compound	case	theory	remark	log10 of the pseudo-first-order Eyring rate constant per bond in s⁻¹ at 80 °C and 1 mol/L etchant
F⁻-mediated splitting of Si(OH)3-Ge(SiH3)3 (SiGe model cluster) at its Si–Ge bond under aqueous conditions	3 additional explicit water molecules, 1 M etchant, associative mechanism	r²SCAN-D4/SMD//B3LYP-D4	this method missed its lab check; the change with temperature is unreliable; ωB97M-V's barriers for Ge and SiGe are far above those from measured etch rates	5.7